Simulation summary

SnCs4TeS3 (No. 160) was studied in DFT (r2SCAN) (remark: doubtful: it includes the strain energy of another functional's geometry), where its alloy formation enthalpy from the P-43m parent compounds Cs4SnS4 and Cs4SnTe4 equals 20.98 meV/atom.